HSE06 gives tetragonal AgCu₂NbSe₄ in P-42m a computed smallest direct band-gap energy Eg,dir of 2.68 eV.

HSE06 predicts that HgBeTe2 in I-42d has a computed smallest direct band-gap energy Eg,dir of 1.83 eV.

HSE06 gives TiSi2O6 in C2/c a computed smallest direct band-gap energy Eg,dir of 5.25 eV.

HSE06 gives CdInPSe in Pmn21 a computed smallest direct band-gap energy Eg,dir of 1.39 eV.